Q: What does anisotropic Eliashberg theory in PBEsol give for Hg4 Rh1 (Im3̄m, cubic)?
A: The superconducting critical temperature T_c (anisotropic Migdal–Eliashberg) is 1.6 K.

Task: estimate the anisotropic Eliashberg theory in PBEsol result for Li1 Lu1 Tl2 (P4/mmm, tetragonal).
Answer: superconducting critical temperature T_c (anisotropic Migdal–Eliashberg) 0.2 K

Task: estimate the anisotropic Eliashberg theory in PBEsol result for La1 Pd1 Si1 (P6̄m2, hexagonal).
Answer: superconducting critical temperature T_c (anisotropic Migdal–Eliashberg) 7.6 K

Task: estimate the anisotropic Eliashberg theory in PBEsol result for La2 N1 (R3̄m, rhombohedral).
Answer: superconducting critical temperature T_c (anisotropic Migdal–Eliashberg) 2.0 K

Task: estimate the anisotropic Eliashberg theory in PBEsol result for Li6 Sb1 Si1 (P4/mmm, tetragonal).
Answer: superconducting critical temperature T_c (anisotropic Migdal–Eliashberg) 0.0 K

Q: What does anisotropic Eliashberg theory in PBEsol give for Au1 Bi2 Pd1 (P3̄m1, trigonal)?
A: The superconducting critical temperature T_c (anisotropic Migdal–Eliashberg) is 0.7 K.

Task: estimate the anisotropic Eliashberg theory in PBEsol result for Ti6PdSb (Pm-3).
Answer: superconducting critical temperature T_c (anisotropic Migdal–Eliashberg) 1.9 K

Task: estimate the anisotropic Eliashberg theory in PBEsol result for Ag2 Ra1 (I4₁/amd, tetragonal).
Answer: superconducting critical temperature T_c (anisotropic Migdal–Eliashberg) 0.0 K

Task: estimate the anisotropic Eliashberg theory in PBEsol result for L21 Au₂HfIn.
Answer: superconducting critical temperature T_c (anisotropic Migdal–Eliashberg) 0.3 K

Measurements on La1 Mg2 (C15, Fd-3m) find a superconducting temperature of 1.05 K.
Task: estimate the anisotropic Eliashberg theory in PBEsol result for La1 Mg2 (P6₃/mmc, hexagonal).
Answer: superconducting critical temperature T_c (anisotropic Migdal–Eliashberg) 5.8 K

Task: estimate the anisotropic Eliashberg theory in PBEsol result for SrPtSb-type BaPtAs.
Answer: superconducting critical temperature T_c (anisotropic Migdal–Eliashberg) 5.6 K

Task: estimate the anisotropic Eliashberg theory in PBEsol result for SrPdH3 (Pm-3m).
Answer: superconducting critical temperature T_c (anisotropic Migdal–Eliashberg) 0.0 K

Task: estimate the anisotropic Eliashberg theory in PBEsol result for CaIr2SiP (I4mm).
Answer: superconducting critical temperature T_c (anisotropic Migdal–Eliashberg) 0.0 K

Q: What does anisotropic Eliashberg theory in PBEsol give for Nb2 Re1 Tc1 (Fm3̄m, cubic)?
A: The superconducting critical temperature T_c (anisotropic Migdal–Eliashberg) is 0.0 K.

Task: estimate the anisotropic Eliashberg theory in PBEsol result for Nb4 Ru4 Tc1 Y1 (R3̄m, rhombohedral).
Answer: superconducting critical temperature T_c (anisotropic Migdal–Eliashberg) 14.3 K

Q: What does anisotropic Eliashberg theory in PBEsol give for K2 Li1 Pb6 (P3̄m1, trigonal)?
A: The superconducting critical temperature T_c (anisotropic Migdal–Eliashberg) is 0.7 K.